DFT results

clean Si-Co-Si trilayer-terminated CoSi2(111), P atom (bonded to 3 Cl, and to Co of the surface) of intact adsorbed PCl3, coverage 0.91 per nm² | r2SCAN ΔSCF on r2SCAN+rVV10 geometries (remark: not checked against measurements; at best metastable, as a reacted form is lower) | core-level P 2p3/2 binding-energy shift (relative to P bonded to 3 Cl in gaseous PCl3, after adding the adsorbate-free surface's work function) -2.29 eV | initial-state part of the P 2p3/2 shift (relative to P bonded to 3 Cl in gaseous PCl3, after adding the adsorbate-free surface's work function) 0.97 eV | final-state (screening) part of the P 2p3/2 shift (relative to P bonded to 3 Cl in gaseous PCl3, after adding the adsorbate-free surface's work function) -3.26 eV
amorphous SiO2 with 4.1 OH per nm², P atom (in ClOP; bonded to O and Cl, and to 2 O of the surface) of the adsorbed product of the step O-H* + O-POCl2* → (O)2POCl* + HCl (earlier: POCl3 binds at O-H and loses Cl as HCl), coverage 0.69 per nm² | r2SCAN ΔSCF on r2SCAN+rVV10 geometries (remark: not checked against measurements; one small patch, and a learned potential made the glass; the surface is metastable, as it has a lower form; the product may have lower forms) | core-level P 2p3/2 binding-energy shift (relative to P bonded to O and 3 Cl in gaseous POCl3) -0.27 eV | initial-state part of the P 2p3/2 shift (relative to P bonded to O and 3 Cl in gaseous POCl3) 0.16 eV | final-state (screening) part of the P 2p3/2 shift (relative to P bonded to O and 3 Cl in gaseous POCl3) -0.43 eV